Simulation summary

When CuAu-ordered AgInSe$_{2}$ (P$\bar{4}$m2) is calculated with LDA (remark: doubtful), the Hill shear modulus is 13.95 GPa, the aggregate Young's modulus Y (VRH) is 38.87 GPa, the C11 is 84.20 GPa, the C12 is 42.74 GPa, the C13 is 54.90 GPa and the C33 is 74.49 GPa. We ran PET-OMat-S (machine-learned potential) on Zn$_{7}$Cu$_{3}$ (C2) and found that its B$_{0}$ is 99 GPa.